DFT results

formula  system  method  remark  infrared intensity per cell for polarization perpendicular to the surface [km/mol]
pristine Si(001)(2×1)  band of the Ge-H stretch of GeH bonded to three Si (one mode per cell) at the reacting site after the step SnH4(g) → SnH3* + H* (at neighbouring atoms of two dimers in one row (bare Ge and bare Ge)), simulation cell of 2.4 nm²  PBEsol  not checked against measurements; the product may have lower forms  15